crystal	symmetry	theory	electron band mass [mₑ]
ordered In0.75Ga0.25Se0.75S0.25	P3m1	r2SCAN+rVV10	0.13